Computed values

1. monoclinic LiYW2O8 [P2/c]: r²SCAN electron effective mass for density of states calculations 5.3 m_e, CB effective density of states at room temperature 3e+20 cm^-3, energy separation to the next conduction band 0.00 eV, hole effective mass 3.5 m_e, hole density-of-states effective mass 4.1 m_e, effective density of states in the valence band at room temperature 2.1e+20 cm^-3